Compound; Space group; Case; Theory; Average nearest-neighbor distance [Å]; Slab thickness between the outermost nuclei [Å]; Separation of the closest pair of atoms [Å]
rhombohedral intermetallic Pt3Cu4; No. 160; (11-20) surface plane, 4.0 Å thick film; r2SCAN; 2.510; 2.627; 2.343